Relaxed structures from a DFT study of a neutral S atom on Si's site in H-covered Si(001)-2×1, strained by +3.0% in its plane

They can include metastable forms and reference structures, such as a clean host or a free molecule. Learned potentials proposed many of the starting structures, and made any amorphous part.

A slab (H48SSi223), relaxed in r2SCAN+rVV10 with the first 64 atoms held:
272
Lattice="15.836 0 0 0 15.836 0 0 0 32.5" pbc="T T F"
H 1.154 1.98 6
H 2.805 1.98 6
H 5.113 1.98 6
H 6.764 1.98 6
H 9.072 1.98 6
H 10.723 1.98 6
H 13.031 1.98 6
H 14.682 1.98 6
H 1.154 5.939 6
H 2.805 5.939 6
H 5.113 5.939 6
H 6.764 5.939 6
H 9.072 5.939 6
H 10.723 5.939 6
H 13.031 5.939 6
H 14.682 5.939 6
H 1.154 9.898 6
H 2.805 9.898 6
H 5.113 9.898 6
H 6.764 9.898 6
H 9.072 9.898 6
H 10.723 9.898 6
H 13.031 9.898 6
H 14.682 9.898 6
H 1.154 13.857 6
H 2.805 13.857 6
H 5.113 13.857 6
H 6.764 13.857 6
H 9.072 13.857 6
H 10.723 13.857 6
H 13.031 13.857 6
H 14.682 13.857 6
Si 0 1.98 6.942
Si 3.959 1.98 6.942
Si 7.918 1.98 6.942
Si 11.877 1.98 6.942
Si 0 5.939 6.942
Si 3.959 5.939 6.942
Si 7.918 5.939 6.942
Si 11.877 5.939 6.942
Si 0 9.898 6.942
Si 3.959 9.898 6.942
Si 7.918 9.898 6.942
Si 11.877 9.898 6.942
Si 0 13.857 6.942
Si 3.959 13.857 6.942
Si 7.918 13.857 6.942
Si 11.877 13.857 6.942
Si 0 0 8.273
Si 3.959 0 8.273
Si 7.918 0 8.273
Si 11.877 0 8.273
Si 0 3.959 8.273
Si 3.959 3.959 8.273
Si 7.918 3.959 8.273
Si 11.877 3.959 8.273
Si 0 7.918 8.273
Si 3.959 7.918 8.273
Si 7.918 7.918 8.273
Si 11.877 7.918 8.273
Si 0 11.877 8.273
Si 3.959 11.877 8.273
Si 7.918 11.877 8.273
Si 11.877 11.877 8.273
Si 1.979 0 9.598
Si 5.938 0 9.605
Si 9.897 0 9.598
Si 13.857 0 9.605
Si 1.98 3.96 9.596
Si 5.939 3.96 9.604
Si 9.897 3.96 9.597
Si 13.856 3.96 9.604
Si 1.98 7.918 9.597
Si 5.939 7.918 9.604
Si 9.897 7.918 9.597
Si 13.856 7.918 9.604
Si 1.98 11.876 9.596
Si 5.939 11.876 9.604
Si 9.897 11.876 9.597
Si 13.856 11.876 9.604
Si 1.98 1.982 10.921
Si 5.938 1.98 10.935
Si 9.898 1.981 10.923
Si 13.857 1.981 10.934
Si 1.98 5.939 10.922
Si 5.939 5.939 10.935
Si 9.897 5.939 10.923
Si 13.856 5.939 10.935
Si 1.98 9.897 10.922
Si 5.939 9.897 10.935
Si 9.897 9.897 10.923
Si 13.856 9.897 10.935
Si 1.979 13.854 10.921
Si 5.938 13.856 10.935
Si 9.897 13.855 10.923
Si 13.857 13.855 10.934
Si 0.008 1.983 12.255
Si 3.951 1.982 12.256
Si 7.925 1.981 12.257
Si 11.87 1.981 12.257
Si 0.008 5.94 12.256
Si 3.951 5.94 12.256
Si 7.926 5.939 12.258
Si 11.869 5.94 12.257
Si 0.008 9.896 12.256
Si 3.951 9.897 12.256
Si 7.926 9.896 12.258
Si 11.869 9.897 12.257
Si 0.008 13.852 12.255
Si 3.951 13.855 12.256
Si 7.925 13.855 12.257
Si 11.87 13.855 12.256
Si 0.013 0 13.575
Si 3.946 0 13.581
Si 7.928 0 13.582
Si 11.868 0 13.582
Si 0.011 3.963 13.587
Si 3.948 3.962 13.585
Si 7.928 3.961 13.587
Si 11.867 3.961 13.586
Si 0.01 7.918 13.586
Si 3.948 7.918 13.586
Si 7.928 7.918 13.588
Si 11.866 7.918 13.587
Si 0.011 11.872 13.587
Si 3.948 11.875 13.585
Si 7.928 11.875 13.587
Si 11.867 11.875 13.586
Si 1.976 0 14.931
Si 5.936 0 14.882
Si 9.898 0 14.932
Si 13.863 0 14.878
Si 1.98 3.964 14.939
Si 5.938 3.962 14.89
Si 9.898 3.961 14.939
Si 13.856 3.964 14.891
Si 1.979 7.918 14.939
Si 5.937 7.918 14.891
Si 9.898 7.918 14.94
Si 13.857 7.918 14.891
Si 1.98 11.873 14.939
Si 5.938 11.874 14.89
Si 9.898 11.875 14.939
Si 13.856 11.872 14.891
Si 5.935 1.977 16.2
Si 13.863 1.976 16.195
Si 5.938 5.941 16.211
Si 13.853 5.944 16.214
Si 5.937 9.895 16.212
Si 13.853 9.893 16.214
Si 5.935 13.858 16.2
Si 13.863 13.859 16.196
Si 1.978 1.98 16.27
Si 9.899 1.978 16.271
Si 1.981 5.943 16.282
Si 9.898 5.94 16.281
Si 1.981 9.894 16.282
Si 9.898 9.896 16.281
Si 1.978 13.857 16.269
Si 9.899 13.858 16.272
Si 3.993 1.977 17.561
Si 7.878 1.973 17.558
Si 11.924 1.971 17.553
Si 15.8 1.98 17.565
Si 3.999 5.942 17.578
Si 7.88 5.939 17.572
Si 11.91 5.943 17.579
Si 15.798 5.941 17.573
Si 3.998 9.895 17.578
Si 7.88 9.897 17.573
Si 11.91 9.894 17.579
Si 15.798 9.895 17.573
Si 3.992 13.861 17.56
Si 7.878 13.861 17.559
Si 11.924 13.864 17.554
Si 15.8 13.855 17.565
Si 4.007 0.001 18.891
Si 7.868 -0.001 18.891
Si 11.934 0 18.887
Si 15.79 -0.001 18.89
Si 11.944 3.945 18.878
Si 4.004 3.954 18.892
Si 7.862 3.951 18.883
Si 15.786 3.96 18.897
Si 4.015 7.919 18.918
Si 7.864 7.918 18.904
Si 11.913 7.919 18.922
Si 15.783 7.918 18.907
Si 4.001 11.885 18.891
Si 7.861 11.884 18.885
Si 11.941 11.89 18.881
Si 15.784 11.875 18.899
Si 1.981 0 20.108
Si 9.905 3.916 20.065
Si 1.979 3.956 20.11
Si 1.979 7.918 20.12
Si 9.877 7.92 20.145
Si 1.977 11.88 20.11
Si 9.902 11.914 20.07
Si 9.903 15.834 20.097
Si 5.936 0 20.323
Si 13.862 -0.001 20.321
Si 5.94 3.949 20.32
Si 13.858 3.951 20.328
Si 13.848 7.918 20.342
Si 5.937 11.888 20.319
Si 13.854 11.882 20.331
Si 5.954 7.921 20.354
Si 9.901 5.872 21.324
Si 9.889 9.962 21.336
Si 1.981 1.978 21.393
Si 9.904 1.966 21.375
Si 1.981 5.934 21.396
Si 1.978 9.902 21.396
Si 1.98 13.858 21.394
Si 9.902 13.867 21.376
Si 5.94 1.974 21.698
Si 13.863 1.972 21.697
Si 5.942 5.913 21.699
Si 13.855 5.934 21.705
Si 5.939 9.929 21.7
Si 13.849 9.9 21.709
Si 5.939 13.862 21.699
Si 13.861 13.862 21.698
Si 8.08 5.65 22.79
Si 11.708 5.873 22.849
Si 8.067 10.19 22.8
Si 8.06 1.932 22.859
Si 0.135 1.976 22.884
Si 3.828 1.976 22.884
Si 11.749 1.958 22.866
Si 0.135 5.934 22.891
Si 3.828 5.929 22.891
Si 0.132 9.902 22.891
Si 3.826 9.907 22.889
Si 11.699 9.955 22.857
Si 0.134 13.86 22.884
Si 3.827 13.859 22.884
Si 8.059 13.908 22.86
Si 11.747 13.873 22.867
S 8.758 7.89 23.583
Si 11.087 7.909 23.899
Si 8.699 0.002 24.037
Si 11.107 15.834 24.046
Si 0.771 0 24.062
Si 3.19 -0.001 24.061
Si 8.715 3.828 24.079
Si 11.111 3.91 24.055
Si 0.77 3.953 24.063
Si 3.188 3.951 24.064
Si 0.775 7.918 24.059
Si 3.196 7.918 24.056
Si 0.768 11.883 24.064
Si 3.187 11.884 24.064
Si 11.104 11.923 24.058
Si 8.708 12.012 24.081
H 8.349 7.893 24.866
H 8.181 0.003 25.438
H 11.167 7.905 25.389
H 0.276 0.001 25.471
H 3.685 0 25.471
H 11.618 -0.001 25.45
H 8.163 3.891 25.466
H 11.636 3.941 25.453
H 0.275 3.952 25.473
H 3.682 3.951 25.474
H 0.288 7.917 25.472
H 3.684 7.919 25.469
H 0.274 11.884 25.474
H 3.682 11.884 25.474
H 11.629 11.896 25.457
H 8.159 11.959 25.469

A slab (H48SSi223), relaxed in r2SCAN+rVV10 with the first 64 atoms held:
272
Lattice="15.836 0 0 0 15.836 0 0 0 32.5" pbc="T T F"
H 1.154 1.98 6
H 2.805 1.98 6
H 5.113 1.98 6
H 6.764 1.98 6
H 9.072 1.98 6
H 10.723 1.98 6
H 13.031 1.98 6
H 14.682 1.98 6
H 1.154 5.939 6
H 2.805 5.939 6
H 5.113 5.939 6
H 6.764 5.939 6
H 9.072 5.939 6
H 10.723 5.939 6
H 13.031 5.939 6
H 14.682 5.939 6
H 1.154 9.898 6
H 2.805 9.898 6
H 5.113 9.898 6
H 6.764 9.898 6
H 9.072 9.898 6
H 10.723 9.898 6
H 13.031 9.898 6
H 14.682 9.898 6
H 1.154 13.857 6
H 2.805 13.857 6
H 5.113 13.857 6
H 6.764 13.857 6
H 9.072 13.857 6
H 10.723 13.857 6
H 13.031 13.857 6
H 14.682 13.857 6
Si 0 1.98 6.942
Si 3.959 1.98 6.942
Si 7.918 1.98 6.942
Si 11.877 1.98 6.942
Si 0 5.939 6.942
Si 3.959 5.939 6.942
Si 7.918 5.939 6.942
Si 11.877 5.939 6.942
Si 0 9.898 6.942
Si 3.959 9.898 6.942
Si 7.918 9.898 6.942
Si 11.877 9.898 6.942
Si 0 13.857 6.942
Si 3.959 13.857 6.942
Si 7.918 13.857 6.942
Si 11.877 13.857 6.942
Si 0 0 8.273
Si 3.959 0 8.273
Si 7.918 0 8.273
Si 11.877 0 8.273
Si 0 3.959 8.273
Si 3.959 3.959 8.273
Si 7.918 3.959 8.273
Si 11.877 3.959 8.273
Si 0 7.918 8.273
Si 3.959 7.918 8.273
Si 7.918 7.918 8.273
Si 11.877 7.918 8.273
Si 0 11.877 8.273
Si 3.959 11.877 8.273
Si 7.918 11.877 8.273
Si 11.877 11.877 8.273
Si 1.98 0 9.598
Si 5.939 0 9.604
Si 9.897 0 9.597
Si 13.856 0.001 9.603
Si 1.98 3.959 9.598
Si 5.939 3.959 9.604
Si 9.897 3.959 9.597
Si 13.856 3.959 9.604
Si 1.98 7.918 9.598
Si 5.939 7.918 9.604
Si 9.897 7.918 9.597
Si 13.856 7.918 9.604
Si 1.98 11.877 9.598
Si 5.939 11.877 9.604
Si 9.897 11.877 9.597
Si 13.856 11.877 9.603
Si 1.98 1.979 10.924
Si 5.94 1.98 10.934
Si 9.897 1.98 10.922
Si 13.856 1.979 10.934
Si 1.98 5.939 10.924
Si 5.94 5.938 10.934
Si 9.897 5.938 10.923
Si 13.856 5.939 10.934
Si 1.98 9.898 10.924
Si 5.94 9.897 10.934
Si 9.898 9.897 10.922
Si 13.856 9.898 10.934
Si 1.979 13.857 10.925
Si 5.94 13.856 10.933
Si 9.897 13.857 10.922
Si 13.852 13.857 10.931
Si 0.007 1.979 12.256
Si 3.955 1.98 12.256
Si 7.926 1.979 12.257
Si 11.869 1.98 12.256
Si 0.006 5.938 12.256
Si 3.954 5.939 12.257
Si 7.926 5.938 12.258
Si 11.869 5.939 12.257
Si 0.007 9.898 12.256
Si 3.955 9.898 12.256
Si 7.926 9.897 12.257
Si 11.869 9.898 12.257
Si 0 13.856 12.252
Si 3.956 13.856 12.257
Si 7.926 13.856 12.257
Si 11.867 13.857 12.257
Si 3.955 0 13.584
Si 7.93 0 13.586
Si 11.864 0.001 13.585
Si 0.009 3.958 13.584
Si 3.953 3.959 13.585
Si 7.929 3.958 13.586
Si 11.866 3.959 13.585
Si 0.009 7.918 13.584
Si 3.953 7.919 13.585
Si 7.929 7.918 13.586
Si 11.865 7.919 13.585
Si 0.004 11.88 13.582
Si 3.955 11.877 13.585
Si 7.929 11.877 13.586
Si 11.863 11.877 13.586
Si 0.005 15.833 13.581
Si 5.945 0.002 14.895
Si 9.897 0.001 14.94
Si 13.852 0.002 14.89
Si 1.981 3.957 14.931
Si 5.942 3.958 14.893
Si 9.898 3.958 14.938
Si 13.854 3.959 14.89
Si 1.981 7.919 14.931
Si 5.942 7.919 14.893
Si 9.897 7.919 14.938
Si 13.855 7.918 14.89
Si 1.978 11.883 14.923
Si 5.944 11.876 14.894
Si 9.896 11.876 14.94
Si 13.851 11.875 14.89
Si 1.979 15.829 14.923
Si 5.942 1.981 16.215
Si 13.847 1.982 16.212
Si 5.941 5.939 16.21
Si 13.857 5.938 16.207
Si 5.942 9.896 16.214
Si 13.848 9.895 16.211
Si 5.947 13.857 16.211
Si 13.858 13.857 16.205
Si 1.975 1.968 16.255
Si 9.894 1.981 16.28
Si 1.986 5.938 16.267
Si 9.898 5.938 16.275
Si 1.976 9.909 16.254
Si 9.895 9.896 16.28
Si 1.991 13.856 16.269
Si 9.898 13.856 16.277
Si 3.982 9.916 17.55
Si 3.982 1.962 17.551
Si 7.886 1.986 17.586
Si 11.904 1.983 17.582
Si 15.801 1.972 17.555
Si 3.998 5.939 17.569
Si 7.885 5.938 17.571
Si 11.913 5.938 17.571
Si 15.805 5.939 17.56
Si 7.886 9.891 17.586
Si 11.905 9.894 17.582
Si 15.801 9.905 17.555
Si 4.007 13.856 17.574
Si 7.887 13.857 17.577
Si 11.916 13.856 17.566
Si 15.81 13.857 17.555
Si 4.02 0 18.899
Si 7.876 0.002 18.906
Si 3.996 3.94 18.87
Si 7.866 3.972 18.911
Si 11.919 3.972 18.911
Si 15.79 3.951 18.877
Si 3.995 7.938 18.87
Si 7.865 7.904 18.911
Si 11.919 7.905 18.911
Si 15.789 7.926 18.878
Si 4.021 11.877 18.899
Si 7.876 11.875 18.906
Si 11.932 11.881 18.896
Si 15.8 11.883 18.884
Si 11.932 15.832 18.897
Si 15.799 15.83 18.884
Si 1.976 3.952 20.098
Si 1.975 7.925 20.098
Si 1.99 11.88 20.108
Si 9.907 11.886 20.119
Si 1.989 15.834 20.108
Si 9.907 15.827 20.119
Si 9.888 3.962 20.152
Si 9.888 7.915 20.151
Si 5.952 0.004 20.346
Si 5.909 3.959 20.302
Si 13.869 3.955 20.318
Si 5.908 7.918 20.303
Si 13.868 7.923 20.318
Si 5.952 11.873 20.345
Si 13.873 11.889 20.315
Si 13.873 15.824 20.315
Si 1.991 1.977 21.388
Si 9.927 1.97 21.393
Si 1.925 5.939 21.364
Si 10.047 5.939 21.442
Si 1.991 9.9 21.388
Si 9.927 9.907 21.393
Si 1.99 13.857 21.393
Si 9.906 13.857 21.404
Si 5.694 5.939 21.543
Si 5.953 2.001 21.705
Si 13.887 1.965 21.677
Si 13.908 5.938 21.672
Si 5.952 9.876 21.706
Si 13.886 9.912 21.677
Si 5.952 13.856 21.711
Si 13.87 13.857 21.699
Si 3.744 5.938 22.848
Si 0.145 1.973 22.877
Si 3.835 1.984 22.887
Si 8.09 2.004 22.883
Si 11.792 1.955 22.862
Si 0.128 5.938 22.879
S 8.327 5.939 22.92
Si 11.877 5.938 22.933
Si 0.145 9.904 22.877
Si 3.834 9.893 22.887
Si 8.089 9.872 22.882
Si 11.791 9.921 22.862
Si 0.144 13.856 22.884
Si 3.836 13.856 22.887
Si 8.065 13.857 22.9
Si 11.759 13.855 22.886
Si 8.9 3.921 24.032
Si 3.172 3.963 24.048
Si 3.172 7.913 24.048
Si 8.899 7.955 24.03
Si 0.78 -0.001 24.06
Si 3.199 0.002 24.06
Si 8.716 0.017 24.06
Si 11.131 0 24.056
Si 11.272 3.926 24.068
Si 0.757 3.955 24.053
Si 0.757 7.922 24.052
Si 11.271 7.95 24.068
Si 0.78 11.878 24.06
Si 3.199 11.875 24.061
Si 8.715 11.859 24.061
Si 11.13 11.875 24.057
H 8.267 4.238 25.343
H 8.265 7.639 25.341
H 0.283 0.003 25.469
H 3.692 0.003 25.471
H 8.222 0.026 25.47
H 11.635 0.012 25.462
H 11.771 3.913 25.475
H 0.254 3.956 25.459
H 3.68 3.994 25.453
H 0.254 7.921 25.459
H 3.679 7.882 25.453
H 11.768 7.963 25.476
H 0.283 11.874 25.469
H 3.692 11.874 25.471
H 8.219 11.85 25.47
H 11.634 11.865 25.463

A slab (H48SSi223), relaxed in r2SCAN+rVV10 with the first 64 atoms held:
272
Lattice="15.836 0 0 0 15.836 0 0 0 32.5" pbc="T T F"
H 1.154 1.98 6
H 2.805 1.98 6
H 5.113 1.98 6
H 6.764 1.98 6
H 9.072 1.98 6
H 10.723 1.98 6
H 13.031 1.98 6
H 14.682 1.98 6
H 1.154 5.939 6
H 2.805 5.939 6
H 5.113 5.939 6
H 6.764 5.939 6
H 9.072 5.939 6
H 10.723 5.939 6
H 13.031 5.939 6
H 14.682 5.939 6
H 1.154 9.898 6
H 2.805 9.898 6
H 5.113 9.898 6
H 6.764 9.898 6
H 9.072 9.898 6
H 10.723 9.898 6
H 13.031 9.898 6
H 14.682 9.898 6
H 1.154 13.857 6
H 2.805 13.857 6
H 5.113 13.857 6
H 6.764 13.857 6
H 9.072 13.857 6
H 10.723 13.857 6
H 13.031 13.857 6
H 14.682 13.857 6
Si 0 1.98 6.942
Si 3.959 1.98 6.942
Si 7.918 1.98 6.942
Si 11.877 1.98 6.942
Si 0 5.939 6.942
Si 3.959 5.939 6.942
Si 7.918 5.939 6.942
Si 11.877 5.939 6.942
Si 0 9.898 6.942
Si 3.959 9.898 6.942
Si 7.918 9.898 6.942
Si 11.877 9.898 6.942
Si 0 13.857 6.942
Si 3.959 13.857 6.942
Si 7.918 13.857 6.942
Si 11.877 13.857 6.942
Si 0 0 8.273
Si 3.959 0 8.273
Si 7.918 0 8.273
Si 11.877 0 8.273
Si 0 3.959 8.273
Si 3.959 3.959 8.273
Si 7.918 3.959 8.273
Si 11.877 3.959 8.273
Si 0 7.918 8.273
Si 3.959 7.918 8.273
Si 7.918 7.918 8.273
Si 11.877 7.918 8.273
Si 0 11.877 8.273
Si 3.959 11.877 8.273
Si 7.918 11.877 8.273
Si 11.877 11.877 8.273
Si 1.98 0 9.598
Si 5.939 0 9.604
Si 9.897 0 9.597
Si 13.856 0 9.603
Si 1.98 3.959 9.598
Si 5.939 3.959 9.604
Si 9.897 3.959 9.597
Si 13.856 3.959 9.604
Si 1.98 7.918 9.598
Si 5.939 7.918 9.604
Si 9.897 7.918 9.597
Si 13.856 7.918 9.604
Si 1.98 11.877 9.598
Si 5.939 11.877 9.604
Si 9.897 11.877 9.597
Si 13.855 11.877 9.603
Si 1.981 1.98 10.923
Si 5.94 1.98 10.934
Si 9.897 1.98 10.922
Si 13.856 1.979 10.935
Si 1.98 5.938 10.924
Si 5.94 5.938 10.934
Si 9.897 5.939 10.923
Si 13.856 5.939 10.935
Si 1.98 9.898 10.923
Si 5.94 9.897 10.934
Si 9.897 9.897 10.922
Si 13.856 9.898 10.935
Si 1.98 13.857 10.925
Si 5.94 13.856 10.934
Si 9.896 13.856 10.922
Si 13.852 13.857 10.932
Si 0.007 1.979 12.255
Si 3.955 1.98 12.256
Si 7.926 1.98 12.257
Si 11.868 1.98 12.257
Si 0.006 5.938 12.256
Si 3.954 5.939 12.257
Si 7.926 5.938 12.258
Si 11.868 5.939 12.257
Si 0.007 9.898 12.255
Si 3.955 9.897 12.256
Si 7.926 9.897 12.257
Si 11.868 9.898 12.257
Si 0.001 13.856 12.252
Si 3.956 13.857 12.257
Si 7.926 13.856 12.258
Si 11.866 13.857 12.257
Si 3.955 0.001 13.585
Si 7.93 0 13.586
Si 11.863 0.001 13.586
Si 0.009 3.958 13.584
Si 3.952 3.959 13.585
Si 7.929 3.959 13.586
Si 11.865 3.959 13.586
Si 0.009 7.918 13.583
Si 3.952 7.918 13.585
Si 7.929 7.918 13.586
Si 11.865 7.918 13.586
Si 0.005 11.879 13.581
Si 3.955 11.876 13.585
Si 7.929 11.876 13.586
Si 11.863 11.877 13.586
Si 0.006 15.834 13.581
Si 5.944 0.002 14.895
Si 9.895 0.002 14.941
Si 13.852 0.001 14.889
Si 1.981 3.957 14.931
Si 5.941 3.959 14.893
Si 9.897 3.959 14.94
Si 13.855 3.959 14.889
Si 1.98 7.919 14.931
Si 5.941 7.918 14.893
Si 9.897 7.918 14.94
Si 13.855 7.918 14.889
Si 1.979 11.883 14.924
Si 5.944 11.875 14.895
Si 9.895 11.875 14.941
Si 13.852 11.875 14.889
Si 1.979 15.83 14.924
Si 5.942 1.982 16.216
Si 13.849 1.981 16.209
Si 5.941 5.939 16.211
Si 13.857 5.938 16.207
Si 5.943 9.895 16.216
Si 13.849 9.896 16.209
Si 5.945 13.857 16.211
Si 13.859 13.856 16.203
Si 1.975 1.97 16.257
Si 9.894 1.982 16.283
Si 1.983 5.938 16.267
Si 9.898 5.939 16.279
Si 1.975 9.907 16.257
Si 9.894 9.895 16.282
Si 1.99 13.856 16.269
Si 9.897 13.856 16.278
Si 3.983 1.965 17.552
Si 7.884 1.988 17.589
Si 11.907 1.982 17.579
Si 15.8 1.972 17.555
Si 3.995 5.938 17.566
Si 7.884 5.939 17.575
Si 11.914 5.938 17.571
Si 15.804 5.939 17.561
Si 3.983 9.912 17.552
Si 7.885 9.89 17.589
Si 11.907 9.895 17.579
Si 15.8 9.905 17.555
Si 4.005 13.856 17.573
Si 7.884 13.857 17.577
Si 11.916 13.856 17.563
Si 15.809 13.857 17.554
Si 4.018 0.001 18.9
Si 7.874 0.001 18.907
Si 3.993 3.942 18.871
Si 7.866 3.974 18.919
Si 11.925 3.969 18.909
Si 15.789 3.951 18.877
Si 3.993 7.934 18.871
Si 7.865 7.903 18.919
Si 11.925 7.908 18.909
Si 15.789 7.926 18.877
Si 4.018 11.876 18.9
Si 7.874 11.876 18.906
Si 11.932 11.882 18.894
Si 15.798 11.883 18.883
Si 11.931 15.831 18.894
Si 15.797 15.83 18.883
Si 1.973 3.952 20.101
Si 9.896 3.956 20.149
Si 1.972 7.925 20.101
Si 9.895 7.921 20.149
Si 1.987 11.879 20.108
Si 9.907 11.888 20.115
Si 1.986 15.834 20.108
Si 9.907 15.825 20.115
Si 5.949 0.003 20.345
Si 5.905 3.946 20.307
Si 13.87 3.952 20.318
Si 5.905 7.931 20.307
Si 13.87 7.925 20.318
Si 5.949 11.873 20.345
Si 13.871 11.889 20.312
Si 13.871 15.824 20.312
Si 1.986 1.977 21.39
Si 9.926 1.963 21.388
Si 1.912 5.938 21.369
Si 10.078 5.939 21.416
Si 1.986 9.9 21.39
Si 9.927 9.914 21.388
Si 1.988 13.857 21.394
Si 9.905 13.857 21.398
Si 5.645 5.938 21.542
Si 5.947 1.994 21.713
Si 13.882 1.962 21.675
Si 13.909 5.939 21.672
Si 5.946 9.882 21.713
Si 13.882 9.915 21.675
Si 5.952 13.856 21.714
Si 13.866 13.857 21.696
Si 11.788 1.947 22.858
Si 0.139 1.97 22.876
Si 3.827 1.982 22.891
Si 8.087 1.995 22.875
Si 0.12 5.938 22.887
Si 3.715 5.938 22.864
S 8.403 5.94 22.9
Si 11.883 5.939 22.922
Si 0.139 9.907 22.876
Si 3.827 9.895 22.891
Si 8.087 9.882 22.875
Si 11.788 9.93 22.859
Si 0.14 13.856 22.882
Si 3.834 13.856 22.888
Si 8.068 13.856 22.895
Si 11.755 13.856 22.88
Si 8.889 3.939 23.987
Si 11.265 3.926 24.044
Si 8.89 7.938 23.987
Si 11.265 7.952 24.044
Si 3.192 -0.001 24.062
Si 8.716 0.011 24.052
Si 0.745 3.951 24.056
Si 3.159 3.955 24.056
Si 0.745 7.926 24.056
Si 3.159 7.921 24.056
Si 0.774 11.88 24.059
Si 3.193 11.878 24.063
Si 8.716 11.866 24.052
Si 11.128 11.882 24.051
Si 0.774 15.833 24.059
Si 11.129 15.831 24.051
H 8.251 4.262 25.294
H 8.251 7.615 25.294
H 0.276 0.001 25.468
H 3.685 0 25.473
H 8.217 0.022 25.46
H 11.636 0.007 25.456
H 0.24 3.949 25.462
H 11.744 3.918 25.458
H 3.667 3.99 25.461
H 0.239 7.928 25.462
H 3.667 7.886 25.461
H 11.744 7.959 25.458
H 0.276 11.876 25.468
H 3.685 11.876 25.473
H 8.216 11.854 25.46
H 11.635 11.871 25.456
